DFT results

MgZn₂O₃ (Cm); DFT-LDA (remark: doubtful: it includes the strain energy of another functional's geometry); heat of formation: -2.00 eV/atom
Y₂ScInN₄ (Cm); rSCAN (remark: doubtful: it includes the strain energy of another functional's geometry); heat of formation: -1.48 eV/atom
Hg₂TiSe₄ (I-4); DFT (PBEsol); heat of formation: -0.45 eV/atom
In4GaSb5 (R3m); DFT-LDA (remark: doubtful: it includes the strain energy of another functional's geometry); heat of formation: -0.06 eV/atom
RuCu₃ (R-3m); PET-OMat-S (machine-learned potential); heat of formation: 0.16 eV/atom
cobalt monogermanide (Pnma); DFT (PBEsol); heat of formation: -0.25 eV/atom
zinc tin trioxide (R32), started as R3; revPBE (remark: doubtful: it includes the strain energy of another functional's geometry); heat of formation: -1.33 eV/atom
GaAl₂BP₄ (Pmm2); DFT (PBEsol); heat of formation: -0.32 eV/atom
CsLiMoS4 (F-43m); PET-OMat-S (machine-learned potential); heat of formation: -0.84 eV/atom
A15 V₃Pb; DFT (r2SCAN); heat of formation: 0.18 eV/atom
Co₂Cu (I4/mcm); DFT (PBE); heat of formation: 0.40 eV/atom
Rb5Ag3 (P3m1); r²SCAN+D4 (remark: doubtful: it includes the strain energy of another functional's geometry); heat of formation: 0.19 eV/atom
ReSSe (P3m1); DFT-LDA (remark: doubtful: it includes the strain energy of another functional's geometry); heat of formation: -0.29 eV/atom
Ge₄S₃SeTe₄ (P3m1); DFT (r2SCAN) (remark: doubtful: it includes the strain energy of another functional's geometry); heat of formation: 0.04 eV/atom
Sr₂NbPbO₆ (P4/mmm); LAK (remark: doubtful: it includes the strain energy of another functional's geometry); heat of formation: -2.49 eV/atom
ordered Si₀.₅Ge₀.₅ (C2/c); DFT (PBEsol); heat of formation: 0.01 eV/atom
MgRh₆P₄ (P-6m2); revPBE (remark: doubtful: it includes the strain energy of another functional's geometry); heat of formation: -0.66 eV/atom
tetragonal plumbous oxide; DFT (r2SCAN) (remark: doubtful: it includes the strain energy of another functional's geometry); heat of formation: -1.28 eV/atom; vs measured: formation enthalpy = -219 kJ/mol (α, tetragonal)
ZnS (P63/mmc); PET-OMAD-S (machine-learned potential); heat of formation: -0.54 eV/atom; vs measured: ZnS (phase not stated): formation enthalpy = -206 kJ/mol (298 K)
LaBiLu₂O₆ (P-3m1); DFT (r2SCAN); heat of formation: -3.09 eV/atom
Li₃CrF₆ (P-4n2); PBE+U; heat of formation: -3.14 eV/atom
B₄NPAs₂ (P-42m); WC (remark: doubtful: it includes the strain energy of another functional's geometry); heat of formation: -0.04 eV/atom
Cd2SSe (R-3m); DFT-LDA; heat of formation: -0.57 eV/atom
Nb2PtS2Se4 (P3m1); DFT-LDA (remark: doubtful: it includes the strain energy of another functional's geometry); heat of formation: -0.79 eV/atom
ScB₅N₆ (Amm2); revPBE (remark: doubtful: it includes the strain energy of another functional's geometry); heat of formation: -0.82 eV/atom
Ga2Al3P3As2 (Cm); DFT (r2SCAN) (remark: doubtful: it includes the strain energy of another functional's geometry); heat of formation: -0.62 eV/atom
Ge₃C₅ (P-43m); PET-OMAD-S (machine-learned potential); heat of formation: 0.65 eV/atom
NiTi (R-3m); DFT (PBE); heat of formation: -0.11 eV/atom; vs measured: NiTi (phase not stated): formation enthalpy = -67 kJ/mol (298 K)
Hf3Si3N8 (Imm2); PW91 (remark: doubtful: it includes the strain energy of another functional's geometry); heat of formation: -1.26 eV/atom
ordered Sn₀.₁Si₀.₉ (R3m); DFT (PBEsol); heat of formation: 0.07 eV/atom
beta-quartz germanium oxide; PBE+D2 (remark: doubtful: it includes the strain energy of another functional's geometry); heat of formation: -1.53 eV/atom; vs measured: GeO2 (phase not stated): formation enthalpy = -138.7 kcal/mol (crystalline)
FeCr₂S₂Se₂ (C2/m); DFT (PBE); heat of formation: -0.51 eV/atom